Crystal	Space group	Functional	Square-wire resistivity ρ (w = 8 nm, T = 300 K) [μΩ-cm]
Hf2ZrC2	C2/m	DFT-PBEsol	31.6